First-principles data

Formula, Space group, Case, Functional, Remark, Result
Bi1 Er2 Te1, R-3m, under an applied pressure of 4.5 GPa, r2SCAN meta-GGA, -, density of electronic states g(E) within roughly 0.2 eV on either side of the Fermi level 1.816 states/eV per atom; Fermi-surface average of v_F 1.100 10⁵ m/s; spin polarization near the Fermi level -89.32 %; maximum local spin moment 2.665 Bohr magnetons
MnNiCu2, I-4m2, -, DFT (PBEsol), -, density of electronic states g(E) within roughly 0.2 eV on either side of the Fermi level 0.431 states/eV per atom; Fermi-surface average of v_F 5.054 10⁵ m/s; spin polarization near the Fermi level -3.42 %; Voigt–Reuss–Hill shear modulus 77.00 GPa; Hill-averaged Young's modulus 201.0 GPa; elastic stiffness constant C11 226.4 GPa
Ag1 Al7, C2/m, fixed CuAl7 cell, HISS+SOC, -, density of electronic states g(E) within roughly 0.2 eV on either side of the Fermi level 0.284 states/eV per atom
Ge2 Nb1 W2 Zr1, P4mm, -, HSE06 hybrid DFT, -, density of electronic states g(E) within roughly 0.2 eV on either side of the Fermi level 0.450 states/eV per atom
Ir1 Sn1 Te4, C2/m, "uniaxial ε_[001] = +4.5%, ε_⊥ = 0", mBEEF, -, density of electronic states g(E) within roughly 0.2 eV on either side of the Fermi level 0.474 states/eV per atom
AuCd, Pnma, -, DFT-LDA, -, density of electronic states g(E) within roughly 0.2 eV on either side of the Fermi level 0.274 states/eV per atom
Rh1 Si1 Y1, P4/nmm, -, optPBE-vdW, -, density of electronic states g(E) within roughly 0.2 eV on either side of the Fermi level 0.682 states/eV per atom
TiNb2Al2, P4/mbm, on the lattice of TiMo2Al2, SCAN, -, density of electronic states g(E) within roughly 0.2 eV on either side of the Fermi level 0.710 states/eV per atom
BaCu3O4, Cmmm, +3% uniaxial strain along [001], BEEF-vdW, -, "density of electronic states g(E) within roughly 0.2 eV on either side of the Fermi level 0.282 states/eV per atom; spin polarization near the Fermi level 10.47 %; maximum local spin moment 0.320 Bohr magnetons; energy difference ΔE with respect to the unstrained lattice 2.171 meV atom⁻¹; uniaxial stress (+ tensile, − compressive) 1.670 GPa"
Al4 Mg1 Sr1, P6/mmm, -, r2SCAN meta-GGA, -, "density of electronic states g(E) within roughly 0.2 eV on either side of the Fermi level 0.476 states/eV per atom; direction-averaged ω_p 6.399 eV; free-carrier plasma energy in the ab plane 7.181 eV; c-axis unscreened plasma energy 4.438 eV; direction-averaged ρλ 11.11 10⁻¹⁶ Ω m²; bulk resistivity × MFP, basal plane 9.165 10⁻¹⁶ Ω m²"
Mn8N, Fm-3m, -, DFT (PBEsol), doubtful, density of electronic states g(E) within roughly 0.2 eV on either side of the Fermi level 0.852 states/eV per atom; spin polarization near the Fermi level -29.05 %; Voigt–Reuss–Hill shear modulus 135.6 GPa; Hill-averaged Young's modulus 340.9 GPa; elastic stiffness constant C11 349.0 GPa; elastic stiffness constant C12 176.2 GPa
In1 Ta3, Pm-3n, -, DFT (PBEsol), -, density of electronic states g(E) within roughly 0.2 eV on either side of the Fermi level 1.469 states/eV per atom
Ge1 Lu1 Ni4, F-43m, -, rMS-RPBEl, -, density of electronic states g(E) within roughly 0.2 eV on either side of the Fermi level 0.764 states/eV per atom
Sb1 Ta1 Ti2, P4/mmm, -, r2SCAN meta-GGA, -, density of electronic states g(E) within roughly 0.2 eV on either side of the Fermi level 0.700 states/eV per atom; Fermi-surface average of v_F 3.519 10⁵ m/s; direction-averaged ω_p 3.855 eV; free-carrier plasma energy in the ab plane 3.638 eV; c-axis unscreened plasma energy 4.257 eV; direction-averaged ρλ 13.54 10⁻¹⁶ Ω m²
In1 Pd1 Pt1, C2/m, -, optB86b-vdW, -, density of electronic states g(E) within roughly 0.2 eV on either side of the Fermi level 0.328 states/eV per atom
Nb3Ir, Pm-3n, +1% biaxial strain in the (001) plane, r2SCAN meta-GGA, -, density of electronic states g(E) within roughly 0.2 eV on either side of the Fermi level 0.564 states/eV per atom; energy difference ΔE with respect to the unstrained lattice 5.293 meV atom⁻¹; ⟨σ_∥⟩ (tension positive) 4.854 GPa